When the etch step (*O)SiF3 + Cl2(g) → *OCl + SiClF3(g) (Cl2 breaking the last Si-O back bond; once the site has reacted with 2 HF) on α-cristobalite SiO2(101) with a surface NH2 density of 4.9 nm⁻² (cell area 1.63 nm²) is calculated with HSE06-D3(BJ)//r²SCAN+rVV10 (remark: the surface is metastable, as it has a lower form), the calculated initial thin-slab band gap including surface states is 6.13 eV, the pre-reaction highest occupied energy level of the slab with respect to vacuum is -6.96 eV, the E_LUMO − E_vac of the slab before reaction is -0.83 eV, the calculated band gap of the thin slab at the transition state, including surface states is 3.81 eV, the calculated HOMO–LUMO gap of the thin slab after the step (including surface states, any gaseous product removed) is 5.07 eV and the E_HOMO of the reacted slab (E_vac = 0, any gas product removed) is -6.80 eV.
When the etch step (*N)2SiCl2 + HF(g) → (*N)SiCl2F + *NH (HF breaking the Si-N back bond; once the site has reacted with 1 HCl; the site also has a dative bond to *NH2) on β-Si3N4(0001) with 6.0 Cl and 6.0 NH per nm² (1.50 nm² cell) is calculated with HSE06-D3(BJ)//r²SCAN+rVV10 (remark: includes the relief of any strain from the step before; one edge is a state of the slab's back; other bonds change too), the calculated thin-slab energy gap with the products still on the surface, taking surface states into account is 5.01 eV.
We ran HSE06-D3(BJ)//r²SCAN+rVV10 on the reaction O-H* + O-ZrCl3* → (O)2ZrCl2* + HCl (later ligand exchange; following O-H* + ZrCl4 → O-ZrCl3* + HCl; the grafted Zr is bonded to two O and one OH of the surface) on hydroxylated monoclinic HfO2(-111), with 2.3 terminal OH and 2.3 bridging OH per nm² (cell area 1.31 nm²) and found that its calculated band gap of the thin slab before the reaction step (surface states included) is 5.79 eV, its vacuum-aligned highest occupied eigenvalue of the initial slab is -8.49 eV, its vacuum-referenced LUMO level of the slab prior to the reaction is -2.70 eV, its calculated thin-slab band gap including surface states at the transition state is 5.54 eV, its calculated HOMO–LUMO gap of the thin slab after reaction (including surface states, any gaseous by-product removed) is 5.33 eV and its vacuum-referenced highest occupied level of the reacted slab once any volatile product has desorbed is -8.56 eV.
We ran HSE06-D3(BJ)//r²SCAN+rVV10 on the reaction Si-H* + SiH2(NMe2)2 → Si-SiH2(NMe2)* + HNMe2 (ligand exchange on a hydrogen-ended surface) on Si(100)-2×1 fully terminated by H–Si–Si–H dimers (cell area 1.18 nm²) (remark: its k-points omit Γ, so the gap may be too wide) and found that its calculated band gap of the thin slab before the reaction step (surface states included) is 2.12 eV, its vacuum-aligned highest occupied eigenvalue of the initial slab is -5.50 eV, its vacuum-referenced LUMO level of the slab prior to the reaction is -3.38 eV, its calculated thin-slab band gap including surface states at the transition state is 1.89 eV, its calculated HOMO–LUMO gap of the thin slab after reaction (including surface states, any gaseous by-product removed) is 2.12 eV and its vacuum-referenced highest occupied level of the reacted slab once any volatile product has desorbed is -5.25 eV.
When the etch step CH2F2(g) → CH2F (on 1 Ge) + F (on 1 Ge) (CH2F2 breaking its C-F bond) on bare Ge(111), with adatoms and rest atoms (2×2) (1.66 nm² cell) is calculated with HSE06-D3(BJ)//r²SCAN+rVV10 (remark: its k-points omit Γ, so the gap may be too wide), the calculated initial thin-slab band gap including surface states is 0.86 eV, the pre-reaction highest occupied energy level of the slab with respect to vacuum is -4.87 eV, the E_LUMO − E_vac of the slab before reaction is -4.01 eV, the calculated band gap of the thin slab at the transition state, including surface states is 0.83 eV and the calculated thin-slab energy gap with the products still on the surface, taking surface states into account is 0.80 eV.
We ran r²SCAN+rVV10 on the reaction In(CH3)3(g) → In(CH3)2* + CH3* (dissociative adsorption; In(CH3)2 goes to the P atom and CH3 to the In atom) at two top atoms that face each other across a trough (bare In and bare P) on clean InP(110) slab (cell area 1.47 nm²) (remark: its k-points omit Γ, so the gap may be too wide) and found that its calculated band gap of the thin slab before the reaction step (surface states included) is 1.96 eV and its calculated E_LUMO − E_HOMO of the thin slab with the products on the surface (surface states counted) is 1.83 eV.